SiHI adsorbate on IrSi(011) with Si termination, indexed with axes b < a < c | rev-vdW-DF2 | net Bader charge of the adsorbate: 0.68 e | ΔΦ_ads at an area of 1.57 nm² per adsorbate: -0.20 eV | highest-frequency harmonic mode of the adsorbate: 2114 cm⁻¹
TiCl4 adsorbed on the clean m-HfO2(001) surface, molecular adsorbate, areal density 0.95 nm⁻² | ωB97M-V//r2SCAN+rVV10 (remark: not checked against measurements; the surface is metastable, as it has a lower form; at best metastable, as a reacted form is lower in r2SCAN+rVV10) | ΔE_ads (negative means binding): -3.14 eV
Mo3Al8 in C2/m, no. 12, Al vacancy, the 4i Al position whose shortest interatomic distance is 2.55 Å, to Mo, lattice parameter β = 101° | PBEsol + dilute-defect thermodynamics (remark: not checked against measurements) | effective defect formation energy in the stoichiometric compound at low temperature: 1.93 eV
InGaZnO4 (amorphous, quench rate = 3 K/ps), Zn atom (bonded to 4 O at 1.87 to 2.08 Å), defect-free quenched configuration #5 | r2SCAN with semicore states (remark: such values missed their lab check; a learned potential made the glass) | nuclear quadrupole coupling constant C_Q of ⁶⁷Zn: -27.8 MHz
clean NiSi(010) surface (indexed in Pnma with b as the shortest axis), F atom (in F5W; bonded to W; F-W 1.91 Å; one of 3 alike) of reacted WF6 (split into F5W (on Si) and F (on Si)), adsorbed at an areal density of 0.89/nm² | r2SCAN+rVV10 (remark: the thin slab distorts; the surface is metastable, as it has a lower form; other products may be lower) | Δz above the uppermost heavy atom of the adsorbate-free surface: 1.7 angstrom
diamond cubic elemental silicon, Zn at an interstitial site, charge +1, spin 1/2, about Td symmetry, nucleus: Si with 4 Si at 2.35 to 2.36 Å, 4.72 Å from the atom with the most spin, mean of 4 alike | r2SCAN on HSE06 geometries (remark: probably depends on the cell's size; the isotropic part lacks core polarization) | isotropic hyperfine interaction with the ²⁹Si nucleus: -15.7 MHz | ²⁹Si anisotropic hyperfine parameter b (with A∥ = a + 2b): -0.31 MHz
alpha-quartz silicon(IV) oxide in P3221, no. 154, Nb atom occupying a Si lattice site, global-minimum configuration found for each charge state | HSE06 (remark: not checked against measurements) | relaxation volume at charge +1, Fermi level at the top of the valence band: 13.5 Å³ | ΔV_rel (q = +1, E_F = E_C): 30.3 Å³ | change in formation energy per unit tensile biaxial strain in the (001) plane for charge state +1 with the Fermi level at the valence band maximum: -44 meV/% | dE_f/dε for uniaxial stress ∥ [100] (ε > 0 in tension, q = +1, E_F = E_VBM, min. over orientations): -37 meV/% | maximum strain derivative of the defect formation energy over orientations, uniaxial tension along [100], charge state +1, Fermi level at the VBM: 11 meV/%
gaseous SiCl3(NHMe)⁻, doublet, anion of: trichloro(methylamino)silane | ωB97X-D3(BJ) | most positive spin population of an individual chlorine atom from Hirshfeld analysis: 0.18 | Hirshfeld spin population on the methylamido ligand: 0.04
Mo(110) surface covered by half a monolayer of oxygen on triply coordinated sites in a (2×1) pattern, inhibitor layer of butanethiol (bound by BuSH → C4H9S* + ½ H2), cell footprint 1.82 nm² | r2SCAN+rVV10 (remark: this method missed its lab check on layers' densities and losses) | ΔE_rxn per added molecule, 3.3 → 3.9 nm⁻²: -1.55 eV | ΔE_rxn per added molecule, 3.9 → 4.4 nm⁻²: -0.99 eV | ΔE_rxn per added molecule, 4.4 → 5 nm⁻²: -1.00 eV | ΔE_rxn per added molecule, 5 → 5.5 nm⁻²: -0.42 eV
Sc-doped polar orthorhombic ZrO2 (Pca2₁) with Sc on 6.25% of cation sites and charge-compensating vacancies on 1.56% of O sites, (001) thin film, in-plane biaxial strain -3%, one Zr30Sc2O63 quasirandom supercell, homogeneous ferroelectric switching with the path passing through the tetragonal polymorph | r2SCAN (remark: not checked against measurements) | polarization reversal barrier: 32.7 meV per formula unit | energy difference between the reversed and initial states at fixed dopant positions: 5.4 meV per formula unit | half the switched polarization along c: 57.8 μC cm⁻²
a-In–Ga–Zn–O with cation ratio In:Ga:Zn = 3:1:2, O atom (bonded to 3 In at 2.05 to 2.18 Å), defect-free quenched configuration #3 | HSE06 on r2SCAN geometries (remark: such values missed their lab check; a learned potential made the glass) | ¹⁷O quadrupole coupling C_Q (eQV_zz/h): -1.92 MHz
GeCl4 adsorbed on β-Si3N4(0001) with 6.0 NH2 and 6.0 NH per nm², coverage 0.67 per nm², intact | r2SCAN+rVV10 (remark: not checked against measurements; a bond of the surface opens) | ΔE_ads (negative means binding): -0.60 eV
the reaction IrF4* → IrF3* + F* on Al/Ir-terminated IrAl(110) | r2SCAN+rVV10//rev-vdW-DF2 (remark: the same calculation in rev-vdW-DF2 missed its lab check; the saddle has no imaginary mode on a rigid slab; further bonds break past the saddle) | reaction barrier measured from the adsorbed reactant: 0.70 eV
cyclo[CH(CH(CH3)2)CH2CH2CH(CH3)CH2CH2] adsorbed on Ru(0001) | r2SCAN+rVV10//rev-vdW-DF2 (remark: the same calculation in rev-vdW-DF2 missed its lab check) | binding energy to the surface (negative if bound): -1.41 eV | formation energy relative to CH4(g) and H2(g): 5.69 eV
bare W(100) surface, one impact of a neutral 25 eV He atom, θ = 0° from the surface normal, impact parameter b = 1.18 Å (W, top layer) and 1.37 Å (W, depth 1.5 Å), T_slab = 0 K, depth = 0 at the topmost host atom, negative above | r2SCAN molecular dynamics (remark: one trajectory, not a mean) | projectile d_NN (t = 53.3 fs): 3.93 angstrom
CH3C(CH)O adsorbed on the Ir(111) surface | optB88-vdW//rev-vdW-DF2 (remark: the same calculation in rev-vdW-DF2 missed its lab check) | formation energy w.r.t. CH4(g) + H2O(g) + H2(g): 2.17 eV
reaction Ta(N(CH3)2)5(NH2)* → Ta(N(CH3)2)5* + NH2* on N-terminated ε-TaN(10-11) | RPBE//rev-vdW-DF2 | reaction barrier measured from the adsorbed reactant: 0.66 eV
gas-phase ligand exchange Ru(CH3)Cp(CO)2 + BH3 → RuHCp(CO)2 + BH2CH3 | PBE0-D3(BJ)//ωB97X-D3(BJ) (remark: not checked against measurements) | ΔH of reaction at 298 K: -88.2 kJ/mol
SiI4(ads) → SiI3(ads) + I(ads) on Si-terminated RhSi(011) (MnP type, axes b < a < c) | RPBE//rev-vdW-DF2 (remark: it probably has a faster way to split; a reactant or product has no intact minimum) | apparent activation barrier, referenced to the gas-phase reactant: 0.29 eV
gas-phase dissociative ionization e⁻ + SiMe3(NHtBu) → SiMe2(NHtBu)⁺ + CH3 + 2 e⁻ | PBE0-D3(BJ)//ωB97X-D3(BJ) (remark: not checked against measurements) | thermodynamic threshold energy at 0 K: 9.16 eV
gas-phase dissociative ionization e⁻ + PhCF3 → Ph + CF3⁺ + 2 e⁻, parent molecule: trifluoromethylbenzene | B2GP-PLYP-D3(BJ)//ωB97X-D3(BJ) (remark: this method's mean absolute error is over its lab check's limit) | thermodynamic threshold energy at 0 K: 13.74 eV
amorphous SiOCN (hydrogen content 11 at.%, cell composition Si40O40N18C10H14), reaction Si-N + H2O → Si-OH + H-N of one molecule with one Si-N bond, at one 1.72 Å bond picked as typical, with the attacked Si bonded to 2 O and 2 N, and the leaving N to 3 Si at angles of 122° and 127° to the bond, in the product | r2SCAN+rVV10 (remark: the glass is a bond-switching model; the attacked bond doesn't fully break) | net charge on the attacked Si by Bader partitioning: 3.19 e | Bader effective charge of the departing N atom: -2.01 e | QTAIM charge of the molecule's O atom: -1.41 e | q_Bader(transferred H): 0.48 e
atomic F adsorbed on fluorinated α-Al2O3(0001), with 5.1 terminal F and 5.1 bridging F per nm², coverage 0.73 per nm² | r2SCAN+rVV10 (remark: a bond of the surface opens) | surface preparation energy (distortion to the adsorption geometry): 2.09 eV | interaction energy between the distorted adsorbate and distorted surface: -3.48 eV | non-local dispersion part of the adsorption energy: -0.08 eV | change in zero-point vibrational energy on adsorption: 0.06 eV | largest harmonic wavenumber of the adsorbed species: 771 cm⁻¹